First-principles data

Task: estimate the r2SCAN+rVV10 result for the band of the Ge-Cl stretch of Cl bonded to Ge (one mode per cell) at the reacting site before the step Cl* + H* → HCl(g) (at neighbouring atoms of two dimers in one row (Ge-Cl and Ge-H)) on otherwise clean Si(001)-2×1 (2.4 nm² cell) (remark: not checked against measurements; this method's intensities are noisy on Si and Ge, and weak ones by twofold or more).
Answer: infrared intensity (per cell, field normal to the surface) 16 km/mol

Task: estimate the PBEsol result for the band of the Mo-Cl stretch of Cl bonded to Mo (mixed with the skeletal bend at Mo bonded to three Cl and two O; one mode per cell) at the reacting site after the step O-H* + O-MoCl4* → (O)2MoCl3* + HCl (earlier: MoCl5 binds at O-H and loses Cl as HCl) on a-SiO2 (4.1 OH/nm²) (simulation cell of 1.5 nm²) (remark: not checked against measurements; one small patch, and a learned potential made the glass; the product may have lower forms; less sure, as it couples to atoms that were held).
Answer: infrared intensity (per cell, field normal to the surface) 27 km/mol